First-principles data

monoclinic ordered In0.5Ga0.25Al0.25N (Cm, monoclinic) was studied in revPBE (remark: doubtful: it includes the strain energy of another functional's geometry), where its ΔHf equals -0.19 eV per atom.

Within PET-OMat-S (machine-learned potential), trigonal SrGa2H2 (P-3m1, trigonal) is found to have a ΔHf of -0.41 eV per atom.

rhombohedral TaSTe (R3m, rhombohedral) was studied in r2SCAN+D3(BJ), where its ΔHf equals -0.81 eV per atom.

Within r²SCAN, tetragonal ordered In0.2Ga0.8P (I-4, tetragonal) is found to have a ΔHf of -0.48 eV per atom.

rhombohedral Mo2PTe2 (R-3m, rhombohedral) was studied in PBE+D3(BJ), where its ΔHf equals -0.19 eV per atom.

rhombohedral CdBe4Au3 (R3, rhombohedral) was studied in GGA-PBE, where its ΔHf equals -0.02 eV per atom.

Within PW91, rhombohedral HfV3N4 (R-3m, rhombohedral) (remark: doubtful: it includes the strain energy of another functional's geometry) is found to have a ΔHf of -1.35 eV per atom.

WC-type NbN (P-6m2) was studied in r²SCAN, where its ΔHf equals -1.33 eV per atom. In experiments on NbN (ε, hexagonal, P63/mmc), the formation enthalpy is -236.6 kJ/mol.

Within PW91, monoclinic ordered Mg0.5Zn0.5SnO3 (Cm, monoclinic) (remark: doubtful: it includes the strain energy of another functional's geometry) is found to have a ΔHf of -1.76 eV per atom.

Within LDA, MnNi2Si (P42/mmc) (remark: not the ground state; doubtful: it includes the strain energy of another functional's geometry) is found to have a ΔHf of -0.26 eV per atom.

WTiSi2 (Pmc21) was studied in r²SCAN (remark: doubtful: it includes the strain energy of another functional's geometry), where its ΔHf equals -0.36 eV per atom.

hexagonal InAl2B3N6 (P-6m2, hexagonal) was studied in r²SCAN (remark: doubtful: it includes the strain energy of another functional's geometry), where its ΔHf equals 0.23 eV per atom.